Q: What does DFT (PBEsol) give for Ta2SiGe (Amm2)?
A: The enthalpy of formation is -0.26 eV atom⁻¹.

Task: estimate the PET-OMAD-S (machine-learned potential) result for Na4Ca4AsP3 (P-43m).
Answer: enthalpy of formation -0.82 eV atom⁻¹

Q: What does vdW-DF2 give for LuZnNO (P4/mmm) (remark: doubtful: it includes the strain energy of another functional's geometry)?
A: The enthalpy of formation is -1.83 eV atom⁻¹.

Task: estimate the rVV10 result for Ga5PBi2Sb2 (R3m) (remark: doubtful: it includes the strain energy of another functional's geometry).
Answer: enthalpy of formation -0.04 eV atom⁻¹